r2SCAN run on HfMnAu4 (C2/m) (remark: metallic, and in good metals electrons carry most of the heat) finished: Pugh's ratio B/G = 3.17, longitudinal wave velocity = 3.60 km s⁻¹, shear sound velocity = 1.70 km s⁻¹, Debye velocity = 1.91 km s⁻¹, T_Debye = 218 K, theoretical minimum κL = 0.57 W/m·K
r2SCAN run on LaMg8Pd4 (I4/mmm, No. 139) (remark: metallic, and in good metals electrons carry most of the heat) finished: Pugh's ratio B/G = 2.68, longitudinal wave velocity = 4.63 km s⁻¹, shear sound velocity = 2.31 km s⁻¹, Debye velocity = 2.59 km s⁻¹, T_Debye = 287 K, theoretical minimum κL = 0.71 W/m·K
r2SCAN run on ZnP2S6 (C2/c, No. 15) finished: Pugh's ratio B/G = 1.44, longitudinal wave velocity = 4.53 km s⁻¹, shear sound velocity = 2.72 km s⁻¹, Debye velocity = 3.01 km s⁻¹, T_Debye = 319 K, theoretical minimum κL = 0.70 W/m·K
r2SCAN+rVV10 run on SrAg2SnSe2S2 (C2) finished: Pugh's ratio B/G = 2.90, longitudinal wave velocity = 3.40 km s⁻¹, shear sound velocity = 1.65 km s⁻¹, Debye velocity = 1.85 km s⁻¹, T_Debye = 189 K, theoretical minimum κL = 0.44 W/m·K
r2SCAN run on Mg3CdS4 (P-43m, No. 215) finished: Pugh's ratio B/G = 2.99, longitudinal wave velocity = 5.57 km s⁻¹, shear sound velocity = 2.68 km s⁻¹, Debye velocity = 3.01 km s⁻¹, T_Debye = 314 K, theoretical minimum κL = 0.74 W/m·K
r2SCAN run on YAgS2 (P-421m) finished: Pugh's ratio B/G = 2.17, longitudinal wave velocity = 4.81 km s⁻¹, shear sound velocity = 2.57 km s⁻¹, Debye velocity = 2.87 km s⁻¹, T_Debye = 305 K, theoretical minimum κL = 0.71 W/m·K
r2SCAN run on In2SnMoO8 (Cmmm, No. 65) finished: Pugh's ratio B/G = 2.39, longitudinal wave velocity = 6.71 km s⁻¹, shear sound velocity = 3.48 km s⁻¹, Debye velocity = 3.89 km s⁻¹, T_Debye = 502 K, theoretical minimum κL = 1.4 W/m·K
r2SCAN run on Ba3YBi2O9 (P-3m1, No. 164) (remark: metallic, and in good metals electrons carry most of the heat) finished: Pugh's ratio B/G = 1.74, longitudinal wave velocity = 5.50 km s⁻¹, shear sound velocity = 3.14 km s⁻¹, Debye velocity = 3.49 km s⁻¹, T_Debye = 410 K, theoretical minimum κL = 1.0 W/m·K
r2SCAN run on CuPSe3 (P4_2/mnm, No. 136) finished: Pugh's ratio B/G = 2.09, longitudinal wave velocity = 3.04 km s⁻¹, shear sound velocity = 1.64 km s⁻¹, Debye velocity = 1.83 km s⁻¹, T_Debye = 188 K, theoretical minimum κL = 0.42 W/m·K
r2SCAN run on La2PdAuGe2 (P-6m2) (remark: metallic, and in good metals electrons carry most of the heat) finished: Pugh's ratio B/G = 2.44, longitudinal wave velocity = 4.04 km s⁻¹, shear sound velocity = 2.08 km s⁻¹, Debye velocity = 2.33 km s⁻¹, T_Debye = 241 K, theoretical minimum κL = 0.55 W/m·K
r2SCAN run on Ti3NiRu2 (P4/mmm) (remark: metallic, and in good metals electrons carry most of the heat) finished: Pugh's ratio B/G = 2.17, longitudinal wave velocity = 6.46 km s⁻¹, shear sound velocity = 3.45 km s⁻¹, Debye velocity = 3.86 km s⁻¹, T_Debye = 476 K, theoretical minimum κL = 1.3 W/m·K
r2SCAN run on CuScHfS4 (Imma, No. 74) finished: Pugh's ratio B/G = 2.18, longitudinal wave velocity = 5.30 km s⁻¹, shear sound velocity = 2.83 km s⁻¹, Debye velocity = 3.16 km s⁻¹, T_Debye = 346 K, theoretical minimum κL = 0.83 W/m·K